Calculated properties

The recoil ejection of O from the surface of fluorinated (001) surface of monoclinic ZrO2 with 7.5 bridging F per nm² (single trajectory, O bonded to 3 Zr atoms of the slab and 1.75 Å lower than the highest atom, given 12.27 eV of kinetic energy along the outward normal, 1.07 nm² supercell, T = 0 K) was studied in r²SCAN molecular dynamics, where its peak pull-back force F_max(O) equals 5.39 eV/Å, its O height change z − z0 at the peak restoring force equals 1.96 Å, its polar emission angle as the O comes clear of the surface equals 22 °, its in-plane kinetic energy of O on leaving the surface equals 0.10 eV, its slab kinetic energy as the O atom clears the surface equals 0.78 eV and its maximum slab-atom displacement d_max as the O clears the surface equals 0.43 Å.